First-principles data

The band of the rock of CH3 bonded to N (the higher in wavenumber of 2 such; one mode per cell) at the reacting site after the step SiMe3(NMe2) → SiMe3* + NMe2* on bare monoclinic HfO2(-111) (1.3 nm² cell) was studied in r²SCAN+rVV10 (remark: such values missed their lab check in r2SCAN+rVV10; the product may have lower forms), where its harmonic wavenumber equals 1205 cm-1.

Within HSE06 on r²SCAN geometries, an O atom (bonded to 1 In, 1 Ga and 1 Zn; 2.53 Å from the defect) at an O vacancy holding one H (charge -1; as H on metal; the missing O was bonded to 1 In, 1 Ga and 1 Zn; nearest metals Ga at 1.7 Å, Zn at 1.7 Å, In at 2.4 Å, Ga at 2.6 Å and In at 2.9 Å) in amorphous InGaZnO4 (remark: such values missed their lab check; a learned potential made the glass; it may ionize in a larger cell; metals trap two of the electrons, and in HSE06 such forms are almost never as stable as charge +1) is found to have a quadrupole coupling C_Q of ¹⁷O of 4.91 MHz.